1. Zn₆S₅Te [No. 156]: SevenNet-l3i5 (machine-learned potential) shear modulus (Hill average) 21.67 GPa, Young's modulus (Hill average) 58.33 GPa, elastic constant C11 93.70 GPa, elastic constant C12 49.87 GPa, elastic constant C13 41.39 GPa, elastic constant C33 115.3 GPa